Calculated properties

| compound | symmetry | functional | result |
|---|---|---|---|
| orthorhombic Mg8CoAg2 | Immm | r²SCAN | nearest-neighbour bond length d(Mg–Ag) 2.79 angstrom; nearest-neighbour bond length d(Mg–Co) 2.83 angstrom |
| tetragonal VCrRh | P4/nmm | r²SCAN | nearest-neighbour bond length d(V–Rh) 2.49 angstrom; NN Cr–Cr separation 2.52 angstrom |
| monoclinic C10H16Br4Se | C2/c | r2SCAN+rVV10 | m_e* at 10° from the (100) plane normal 16 m₀; electron effective mass m_e* at 10° from c 45 m₀ |
| monoclinic Hf2TiNi2Pd2P4 | Pm | r²SCAN | product of resistivity and electron mean free path along the least favourable axis 203 ×10⁻¹⁶ Ω m² |
| rhombohedral W2Cr3Fe | R-3m | r²SCAN | W magnetic moment 0.08 μ_B; Cr magnetic moment 0.21 μ_B; Fe magnetic moment 2.40 μ_B |
| orthorhombic Fr2ThF6 | Immm | HSE06 | calculated band gap 7.93 eV |
| tetragonal Ta2Ru3Ga | P4/mmm | r²SCAN | average interband dielectric loss factor ε″ over the 800–2500 nm band 21 |
| Mg4PdPt2 | R-3m | r²SCAN | nearest-neighbour bond length d(Mg–Pt) 2.66 angstrom; nearest-neighbour bond length d(Mg–Pd) 2.75 angstrom |
| cubic Ba4Cu6F19 | I23 | r²SCAN | E_form -2.78 eV atom⁻¹ |
| monoclinic CaPdSn4 | P21/m | r²SCAN | real part of the dielectric function at 633 nm -16; dielectric loss factor ε″ at 633 nm wavelength 23 |
| monoclinic YCu3V4O12 | C2/m | r2SCAN+U | average interband dielectric loss factor ε″ over the 800–2500 nm band 7.1 |
| orthorhombic Sc6Ru5Zn | Immm | r²SCAN | λ at the reflectance dip 470 nm; reflectance at the dip 40 % |